Calculated properties

[WC] Cd3HgSe2Te2 (space group R3m): calculated bandgap energy = 0.00 eV
[HSE06+D3] Zr4N4BrClI2 (space group Ama2): calculated bandgap energy = 2.33 eV
[DFT-r2SCAN] NbW2CN2 (space group Amm2): calculated bandgap energy = 0.00 eV
[DFT-PBEsol] CuAl2Co2 (space group R3m): calculated bandgap energy = 0.00 eV